[transition-state theory on CCSD(T)//PBE0-D3(BJ)] the gas-phase reaction Nb(OMe)5 + H2O → Nb(OH)(OMe)4 + MeOH (remark: not checked against measurements; the saddle lies below the separated products; the reactants first form a complex; the barrier from the reactants' complex may be much higher): log10 of the rate per molecule in s⁻¹ under 100 Pa of the co-reactant (200 °C) = 3.4, log10 of the rate per molecule in s⁻¹ under 100 Pa of the co-reactant (300 °C) = 3.1, log10 of the rate per molecule in s⁻¹ under 100 Pa of the co-reactant (400 °C) = 2.9